DFT results

Calculations on the band of the antisymmetric Mo-O stretch of O bonded to Mo (one mode per cell) at the reacting site after the step C-H* + MoO2Cl2 → C-MoO2Cl* + HCl on H-terminated diamond(111) (one H per surface C atom) (0.9 nm² surface cell) with DFT-PBEsol (remark: the product may have lower forms) yield a band position (harmonic approximation) of 965 cm^-1.
Calculations on a defect pair of titanium incorporated on the hafnium sublattice and the oxygen self-interstitial in baddeleyite-type HfO2 (charge 0, at a 3-fold site of O, C1 symmetry, local vibrational mode: the only one, mainly a stretch of O-O) with PBEsol at r2SCAN's lattice (remark: its lab check passed, but had no case like this) yield a harmonic wavenumber ν̃ of 888 cm^-1.
Calculations on gaseous AsFBr⁻ (singlet, anion of: bromofluoroarsenic) with ωB97X-D3(BJ) (remark: a ground state's spin is unsure) yield a harmonic frequency 1 of 3 (lowest to highest) of 157 cm^-1, a harmonic frequency 2 of 3 (lowest to highest) of 257 cm^-1 and a harmonic frequency 3 of 3 (lowest to highest) of 569 cm^-1.
With r2SCAN+rVV10, we obtain for the band of the in-plane vibration of H bonded to three Mo (mixed with the up-and-down vibration of H bonded to three Mo; 2 modes per cell) at the reacting site after the step EtSH → SEt* + H* (EtSH dissociates at a bond to H) on bare Mo(110) (1.1 nm² cell) (remark: such values missed their lab check in r2SCAN+rVV10; the product may have lower forms) an intensity-weighted harmonic frequency ΣI_iω_i/ΣI_i of 754 cm^-1 and a harmonic vibrational frequency upon H-to-D isotopic substitution of 534 cm^-1.
Calculations on the band of the O-H stretch of hydrogen-bonded OH bonded to Si (one mode per cell) on amorphous SiO2 surface with 2.1 trimethylsiloxy and 2.1 OH groups per nm² (1.5 nm² surface cell) with r2SCAN+rVV10 (remark: such values missed their lab check in r2SCAN+rVV10; one small patch, and a learned potential made the glass) yield a band position (harmonic approximation) of 3522 cm^-1 and a harmonic vibrational frequency upon H-to-D isotopic substitution of 2570 cm^-1.
With DFT-r2SCAN, we obtain for a defect pair of boron incorporated on the silicon sublattice and carbon incorporated on the silicon sublattice in beta-Si3N4 (charge +1, Cs symmetry, local vibrational mode: the 2nd highest of 4 found about its light atoms) (remark: further local modes may be missing) a harmonic wavenumber ν̃ of 1216 cm^-1 and a harmonic frequency with ¹³C substituted for ¹²C at the defect C atom of 1187 cm^-1.
With r2SCAN+rVV10, we obtain for the band of the Mo-F stretch of F bonded to Mo (one mode per cell) at the reacting site after the step MoF6 → MoF5* + F* on uncovered (0001) face of ruthenium (1.0 nm² surface cell) (remark: such values missed their lab check in r2SCAN+rVV10; the product may have lower forms) a band position (harmonic approximation) of 680 cm^-1.
Calculations on the band of the antisymmetric deformation of SiH3 bonded to C (the higher in wavenumber of 2 such; one mode per cell) at the reacting site after the step SiH4(g) → SiH3* + H* (at two bonded surface atoms (bare Si and bare C)) on 4H-SiC(11-20) surface with all other sites capped by H (1.1 nm² surface cell) with DFT-PBEsol (remark: the product may have lower forms) yield a band position (harmonic approximation) of 928 cm^-1.
Calculations on the band of the Si-H stretch of SiH bonded to three Si (one mode per cell) at the reacting site before the step Cl* + H* → HCl(g) (at the two atoms of one dimer (Si-Cl and Si-H)) on otherwise uncovered (001) face of silicon in its 2×1 reconstruction (2.4 nm² surface cell) with r2SCAN+rVV10 yield a band position (harmonic approximation) of 2173 cm^-1, an anharmonic frequency (Morse estimate) of 2093 cm^-1 and a harmonic vibrational frequency upon H-to-D isotopic substitution of 1563 cm^-1.
With r2SCAN+rVV10, we obtain for a loss peak (mostly the O-H stretch of OH bonded to two Zr; the lower in wavenumber of 2 such) in the infrared difference spectrum (after less before, reacting groups only, field normal to the surface, 20 cm-1 line width) of the step O-H* + HfCl4 → O-HfCl3* + HCl on hydroxylated monoclinic ZrO2(-111), with 4.5 bridging OH per nm² (1.3 nm² cell) (remark: such values missed their lab check in r2SCAN+rVV10; the product may have lower forms) a band position (harmonic approximation) of 3745 cm^-1.
With r2SCAN+rVV10, we obtain for a loss peak (mostly the Si-H stretch of SiH bonded to two Ge and Si) in the infrared difference spectrum (after less before, reacting groups only, field normal to the surface, 20 cm-1 line width) of the step Si-H* + Hf(NMe2)4 → Si-Hf(NMe2)3* + HNMe2 on dimerized 2×1 (100) surface of Si0.5Ge0.5 with one hydrogen atom chemisorbed on each dimer atom (1.2 nm² surface cell) (remark: one random arrangement of the alloy; the product may have lower forms) a band position (harmonic approximation) of 2161 cm^-1.
With RPBE at r2SCAN's lattice, we obtain for a defect pair of carbon incorporated on the aluminum sublattice and the oxygen self-interstitial in corundum (Al2O3) (charge +1, C1 symmetry, local vibrational mode: the 3rd highest of 4) (remark: its lab check passed, but had no case like this) a harmonic wavenumber ν̃ of 1008 cm^-1.
Calculations on a defect pair of oxygen incorporated on the selenium sublattice and a missing tungsten atom in 2H-WSe2 in P63/mmc (2H polytype, at the measured lattice, charge 0, Cs symmetry, local vibrational mode: the highest of 4) with RPBE (remark: the ground state's spin is unsure) yield a harmonic wavenumber ν̃ of 578 cm^-1.
Calculations on a defect pair of boron incorporated on the gallium sublattice and an interstitial hydrogen atom in GaN (charge +1, Cs symmetry, local vibrational mode: the 8th highest of 13, mostly of atoms other than the defect's H and B, in a phonon gap) with DFT-r2SCAN (remark: its lab check passed, but had no case like this) yield a harmonic wavenumber ν̃ of 500 cm^-1, a harmonic LVM frequency ω after D-for-H substitution at the defect of 492 cm^-1, a harmonic local-mode frequency with boron-10 substituted for the defect's boron-11 atom of 500 cm^-1 and a harmonic LVM frequency for ¹⁵N instead of ¹⁴N at one nitrogen located 1.01 Å from the defect hydrogen of 494 cm^-1.
Calculations on a defect pair of a missing aluminum atom and an interstitial hydrogen atom in AlN (charge 0, Cs symmetry, local vibrational mode: the 2nd highest of 3, a bend or wag of H across its bond to N) with DFT-r2SCAN (remark: the ground state's spin is unsure) yield a harmonic wavenumber ν̃ of 964 cm^-1 and a harmonic LVM frequency for ¹⁵N instead of ¹⁴N at one nitrogen located 1.03 Å from the defect hydrogen of 961 cm^-1.
With PBEsol at r2SCAN's lattice, we obtain for a defect pair of nitrogen incorporated on the selenium sublattice and an interstitial hydrogen atom in ZnSe (charge 0, C3v symmetry, local vibrational mode: the highest of 4, mainly a stretch of N-H) a harmonic wavenumber for a supercell of 64 lattice sites with single-k-point sampling of 3267 cm^-1.